Simulation summary

## CH₂NCH on Al/Ir-terminated IrAl(110)
r²SCAN+rVV10//rev-vdW-DF2 results
remark: the same calculation in rev-vdW-DF2 missed its lab check
formation energy (against CH4(g), NH3(g) and H2(g)): 3.06 eV

## gaseous CH2FCl, name: chlorofluoromethane
binary-encounter-Bethe (BEB) theory on Hartree-Fock orbitals with an ωB97M-V threshold results
remark: not checked against measurements
total electron-impact ionization cross section at 100 eV: 6.24 Å²
total electron-impact ionization cross section at 200 eV: 5.19 Å²
total electron-impact ionization cross section at 500 eV: 3.16 Å²
total electron-impact ionization cross section at 1000 eV: 1.95 Å²

## Cl in place of one Si atom in the top plane of the Si-terminated hexagonal MoSi2(10-11) surface, optimized geometry has Cl off its nominal site
r²SCAN+rVV10 on rescaled rev-vdW-DF2 geometries results
remark: the same calculation in rev-vdW-DF2 missed its lab check on pure metals; metastable, as the impurity lies lower away from the site
substitution energy (Cl taken from gaseous HCl minus ½ H2, Si returned to solid Si): -0.32 eV
segregation energy (from the like site 4.5 Å deep, negative if this site is favored): -4.82 eV

## Nb-Ga compound Nb₅Ga₃ (I4/mcm), cell and coordinates from the r²SCAN meta-GGA
LAK + Boltzmann transport with a constant relaxation time results
remark: the same calculation in r2SCAN missed its lab check on Hall coefficients for a constant mean free path; a component's sign depends on the scattering that is assumed; may not be converged; so anisotropic that a polycrystal's value can lie far from the mean
ordinary weak-field Hall coefficient at 295 K (negative if electron-like) (field along a): 3.39 ×10⁻¹⁰ m³/C
ordinary weak-field Hall coefficient at 295 K (negative if electron-like) (field along c): 2.87 ×10⁻¹⁰ m³/C
ordinary weak-field Hall coefficient at 295 K (negative if electron-like) (averaged over directions): 3.22 ×10⁻¹⁰ m³/C

## oxygen as an impurity at the asymmetrical 22° (10 -9 -1 7)//(5 -11 6 7) boundary in h.c.p. ruthenium, lowest arrangement found, 1.69 solute atoms per nm²
DFT-r2SCAN results
remark: not checked against measurements; the solute changed the boundary's structure
segregation energy from its most stable site in bulk Ru (negative if bound) (mean per solute atom): -2.54 eV

## gas-phase oxidative addition Ru(acac)2(CO) + H2 → RuH2(acac)2(CO), acac: acetylacetonate
ωB97M-V//ωB97X-D3(BJ) results
remark: this method missed its lab check on transition metals' reaction enthalpies; a species has a lower, rearranged form
reaction enthalpy at 298 K: 31.7 kJ/mol
Gibbs energy of reaction at 100 °C and 1 bar: 76.3 kJ/mol
Gibbs energy of reaction at 200 °C and 1 bar: 88.8 kJ/mol
Gibbs energy of reaction at 300 °C and 1 bar: 101.3 kJ/mol
Gibbs energy of reaction at 400 °C and 1 bar: 113.9 kJ/mol

## TaF₄* → TaF₃* + F* on the Al-terminated Al₃Ta(110) surface
harmonic transition-state theory on rev-vdW-DF2 results
remark: this method missed its lab check on barriers
log10 of the forward rate constant in s⁻¹ (200 °C): 7.1
log10 of the forward rate constant in s⁻¹ (300 °C): 8.1
log10 of the forward rate constant in s⁻¹ (400 °C): 8.7
log10 of the backward rate constant in s⁻¹ (300 °C, per site at unit coverages): 10.4

## isolated neutral C–V atom pair, lowest state found, classical two-body scattering using the repulsive portion of V(R), COM collision energy
scalar-relativistic ωB97M-V results
remark: not checked against measurements
momentum-transfer cross section (at 100 eV): 1.85 Å²
momentum-transfer cross section (at 300 eV): 1.08 Å²
momentum-transfer cross section (at 1000 eV): 0.479 Å²
momentum-transfer cross section (at 3000 eV): 0.191 Å²

## tellurium-doped InAs (F-43m) with a dopant concentration of 5.6×10²⁰ atoms/cm³ (3.12% of the arsenic replaced), neutral dopant repeated periodically, cell clamped at the dopant-free r2SCAN+rVV10 lattice, SO coupling ignored
TASK on r²SCAN geometries results
remark: the same calculation in HSE06 missed its lab check; the sampled k-points may miss some valleys
Fermi level above the valence band edge: 1.918 eV
rise of the absorption edge: 1.389 eV
optical effective mass of the electrons: 0.264 m_e
unscreened plasma energy: 1.70 eV

## amorphous HfO₂ surface bearing 6.7 OH groups per nm², dimethylbis(methylcyclopentadienyl)hafnium adsorbed on a full inhibitor layer of aniline (bound by aniline + OH* → C6H6N* + H2O; 4.2 per nm²), surface cell area 1.19 nm², p = 10 Pa
transition-state theory on r²SCAN+rVV10 results
remark: not checked against measurements; crowded by its periodic images; one patch of a glass that a learned potential made; with estimated vibrations
log10 of the equilibrium fractional coverage by the intact molecule, ignoring reactions (250 °C): -8.5

## an isolated pair of neutral Na and Ag atoms, lowest electronic state found, head-on collision, by centre-of-mass energy
scalar-relativistic Hartree-Fock results
remark: not checked against measurements
distance of closest approach (at 1 eV): 2.056 Å
distance of closest approach (at 3 eV): 1.818 Å
distance of closest approach (at 10 eV): 1.521 Å
distance of closest approach (at 30 eV): 1.258 Å
distance of closest approach (at 100 eV): 0.981 Å
distance of closest approach (at 300 eV): 0.729 Å

## amorphous Ta₂O₅ surface bearing 4.7 OH groups per nm², reaction Hf(NEtMe)4 → Hf(NEtMe)3* + NEtMe* (Hf(NEtMe)4 = tetrakis(ethylmethylamido)hafnium), surface cell area 1.27 nm², p = 10 Pa
transition-state theory on HSE06-D3(BJ)//r²SCAN+rVV10 results
remark: r2SCAN+rVV10 missed its lab check on sticking probabilities; crowded by its periodic images; one patch of a glass that a learned potential made; other bonds change too; the slab has a lower form; with estimated vibrations
log10 of the rate constant of the reaction from the adsorbed state in s⁻¹ (250 °C): 5.4

## mixed Cl/F-terminated Si(100)-(2×1), made from the one-Cl-per-dimer-atom surface by replacing 1.7 Cl per nm² with F, reaction Cl(surface) + HF(g) → F(surface) + HCl(g), in-plane supercell area: 1.18 nm2
HSE06//r²SCAN+rVV10 results
remark: r2SCAN+rVV10 missed its lab check on metals
mean reaction energy (from zero up to this coverage): -0.21 eV
mean reaction energy (from 0.8 per nm² up to this coverage): -0.21 eV

## tin tantalum sulfide (SnTa₃S₆) (P6₃/mcm), cell and coordinates from the r²SCAN meta-GGA
PBEsol + Boltzmann transport with a constant mean free path results
remark: not checked against measurements
transverse orbital magnetoresistance Δρ/ρ (averaged over three axes, with field times mean free path at 100 T nm): 2.5 %
transverse orbital magnetoresistance Δρ/ρ (averaged over three axes, with field times mean free path at 1000 T nm): 56 %
longitudinal orbital magnetoresistance Δρ/ρ (averaged over three axes, with field times mean free path at 100 T nm): 0.12 %
longitudinal orbital magnetoresistance Δρ/ρ (averaged over three axes, with field times mean free path at 1000 T nm): 0.73 %

## wurtzite AlN alloyed with Gd at 8.33% of the cation sites, (0001) film, 0% biaxial strain, one Al₄₄Gd₄N₄₈ SQS
DFT-r2SCAN results
remark: not checked against measurements
static permittivity perpendicular to c (at fixed strain): 8.59
static permittivity along c (at fixed strain): 10.33

## organosilicate glass (SiCOH) with CH2 as a quarter of its bridges (modelled as Si32C16O48H32), one H2O molecule, at one cell's lowest site, centred 2.26 Å from the nearest atom of the undisturbed glass, closest contact H to O 1.95 Å, at rest
r²SCAN+rVV10 results
remark: the glass is a bond-switching model
harmonic wavenumber of the guest with the glass held still (7th highest mode): 200 cm-1
harmonic wavenumber of the guest with the glass held still (8th highest mode): 130 cm-1
harmonic wavenumber of the guest with the glass held still (9th highest mode): 70 cm-1